Simulation summary

Within r2SCAN ΔSCF on r2SCAN+rVV10 geometries, an O atom (bonded to H and C, and to 2 Cu of the surface) of intact adsorbed iPrOH on bare Cu(100) (coverage 0.99 per nm²) (remark: not checked against measurements) is found to have a core-level O 1s binding-energy shift (relative to O bonded to H and C in gaseous iPrOH, after adding the adsorbate-free surface's work function) of -0.54 eV, an initial-state part of the O 1s shift (relative to O bonded to H and C in gaseous iPrOH, after adding the adsorbate-free surface's work function) of 2.65 eV and a final-state (screening) part of the O 1s shift (relative to O bonded to H and C in gaseous iPrOH, after adding the adsorbate-free surface's work function) of -3.19 eV.

Within HSE06 ΔSCF on r2SCAN geometries, an O atom (of a hydroxyl; neighbours Ga at 1.83 Å (which has 4 O), Ga at 1.92 Å (5 O); H at 1.013 Å; 1.01 Å from the defect) at interstitial H (charge +1; as a hydroxyl; nearest metals Zn at 2.5 Å, Ga at 2.5 Å, Ga at 2.5 Å, Ga at 2.6 Å and Zn at 2.8 Å) in a-GaZnO (Ga:Zn = 1:1) (remark: a learned potential made the glass; includes a lasting rearrangement of the glass; without the cell's charged background, about 0.2 eV higher per unit of positive charge) is found to have an O 1s chemical shift in binding energy, referenced to the average of all O sites in the defect-free film of 1.29 eV.

Within PBEsol ΔSCF on HSE06+D3(BJ) geometries, an O atom (bonded to 3 Si at 1.76 to 1.78 Å; 5.0 Å from the defect's centre; 5.9 Å into the amorphous SiO2 from the interface) at an O vacancy (charge +2; 2.7 Å into the amorphous SiO2 from the interface) in a stack of amorphous SiO2 on monolayer MoS2 (remark: atoms' shifts narrowly missed their lab check; one small model of the interface; atoms move off their sites; not converged with the cell's size) is found to have an O 1s binding energy shift relative to the average inside the defect-free amorphous SiO2 of 3.11 eV, an O 1s initial-state shift with respect to the average binding energy in the interior of the amorphous SiO2 without the defect of 3.48 eV and a final-state contribution to the O 1s core-level shift relative to the mean line inside defect-free amorphous SiO2 of -0.37 eV.

An O atom (in C3H9O4Si; bonded to 2 O) of the adsorbed product of the step O-SiHMe(OEt)* + O3 → O-SiH(OEt)(OOOMe)* (earlier: SiHMe(OEt)2 binds at O-H and loses OEt as EtOH) on α-cristobalite SiO2(101) surface with 4.9 single silanol groups per nm² (at a coverage of 0.61/nm²) was studied in r2SCAN ΔSCF on r2SCAN+rVV10 geometries (remark: not checked against measurements; the product may have lower forms; less sure, as electrons probably drifted into a level that the hole pulls down), where its O 1s binding energy shift referenced to O bonded to 2 O in the free O3 molecule equals -6.79 eV and its screening contribution to the O 1s CLS vs. O bonded to 2 O in gas-phase O3 equals -2.23 eV.